First-principles data

compound & symmetry & system & method & remark & calculated energy band gap [eV] & experiment \\
\hline
BaPbSn2O6 & P4/mmm & - & HSE06 & - & 2.9 & - \\
tetragonal InAlPSb & P-4m2, No. 115 & - & GW (G₀W₀@PBEsol) & - & 0.6 & - \\
orthorhombic ordered Sn0.1Si0.4Ge0.5 & Imm2, No. 44 & - & GFN1-xTB (tight binding) & - & 0.0 & - \\
OsFeSb3As & Pm & - & PBEsol & - & 0.0 & - \\
CdZnTe2 & R3m & - & PBE0@PBE & - & 2.0 & - \\
Zn2HfSiO6 & R3 & - & PBE0@PBE & - & 5.8 & - \\
BaTiO3 & Amm2 & - & WC & - & 2.1 & BaTiO3 (P4mm): band gap = 3.3 eV (n-type) \\
2H-CuAlO2 & - & - & HSE03 & - & 3.3 & - \\
hexagonal HgSiNP & P-6m2, No. 187 & - & r2SCAN+rVV10 & - & 0.0 & - \\
monoclinic ordered MoS1.75Se0.25 & Cm, No. 8 & - & WC & - & 0.7 & - \\
trigonal VBr2 & P-3m1, No. 164 & - & r2SCANh & not the ground state & 3.3 & - \\
tetragonal Cs3Tl2Cl5 & P4/mmm, No. 123 & - & HSE06@PBE & - & 4.6 & - \\
tetragonal IrRh2Sn & I4/mmm, No. 139 & +2.4% uniaxial strain along [001] & PBE & - & 0.0 & - \\
monoclinic Ir2Au2Ga3Al3 & Pm, No. 6 & - & LDA & - & 0.0 & - \\
trigonal SbGaN2 & P3m1, No. 156 & - & HSEsol & - & 0.6 & - \\
ZnIn2S4 & - & sheet, -3% uniaxial strain along a shortest lattice vector & PBE & - & 0.0 & - \\